| formula | symmetry | method | ΔHf [eV per atom] | observed |
|---|---|---|---|---|
| Ni5InSi | P4/mmm | DFT-r2SCAN | -0.20 | - |
| Cu12Zn3Ge | P4/mmm | DFT-r2SCAN | -0.05 | - |
| YNiRh2Si2 | Imma | DFT-r2SCAN | -1.01 | - |
| LaYNiPd | Amm2 | DFT-r2SCAN | -0.57 | - |
| Sc3ZrRu | C2/m | DFT-r2SCAN | -0.28 | - |
| Sr2CaGa | I-4 | DFT-r2SCAN | -0.23 | - |
| CoRh4Zn2Sn | P4/mmm | DFT-r2SCAN | -0.36 | - |
| Li2MgCrF6 | P1 | r²SCAN+U | -3.20 | - |
| KFe2PdI8 | P-1 | r²SCAN+U+rVV10 | -0.48 | - |
| Sc4In2O | I4/mmm | DFT-r2SCAN | -1.26 | - |
| Zr2ZnN | P63/mmc | DFT-r2SCAN | -1.06 | - |
| Rb2Na2SI2 | I4/mmm | r²SCAN+rVV10 | -1.45 | - |
| MnAmI6 | C2/m | r²SCAN+U+rVV10 | -0.90 | - |
| (NH4)2S5 | P21/c | r²SCAN+rVV10 | -0.30 | (NH4)2S5 (phase not stated): formation enthalpy = -69.4 kcal/mol (298 K) |
| Ca2InBi4 | I4/mmm | r²SCAN+rVV10 | -0.50 | - |
| Sc2Ni2Ga3 | C2/m | DFT-r2SCAN | -0.63 | - |
| Rb2ZrCl8 | C2/m | r²SCAN+rVV10 | -1.89 | - |
| C13H15NO6 | P21 | r²SCAN+rVV10 | -0.33 | - |
| CsLaTe3O8 | P-1 | DFT-r2SCAN | -1.81 | - |
| Cs2CdU3S8 | R3m | r²SCAN+rVV10 | -1.59 | - |
| FeNb2Se4 | C2/m | DFT-r2SCAN | -0.83 | - |
| C22H30N12O8Zn | P-1 | r²SCAN+rVV10 | -0.31 | - |
| Ti10BBi6 | P-31m | DFT-r2SCAN | -0.27 | - |
| CsNiPu2S4 | Cmcm | DFT-r2SCAN | -1.72 | - |
| Ca2LaCu2 | P4/mbm | DFT-r2SCAN | -0.05 | - |
| dipotassium trimolybdate | C2/c | DFT-r2SCAN | -2.21 | - |
| Al2SnTe | I-42d | r²SCAN+rVV10 | -0.14 | - |
| K3Co2F7 | C2 | r²SCAN+U | -2.74 | - |
| Ba3Sr3As2P4 | P-62m | r²SCAN+rVV10 | -1.20 | - |
| MgCl2·10H2O | C2/m | r²SCAN+rVV10 | -1.20 | - |
| Cs2Ag2ZrSe4 | C222 | r²SCAN+rVV10 | -1.17 | - |
| Y2PdCu | P4/mmm | DFT-r2SCAN | -0.55 | - |